r2SCAN+rVV10 gives H2O2 on clean Ta-terminated θ-TaN(0001) (coverage 1.12 per nm², reacted: split into 2 × OH (on Ta), 1 O-O bond opened) (remark: the surface is metastable, as it has a lower form) a min. d(O–Ta), adsorbate O to surface Ta of 2.17 Å.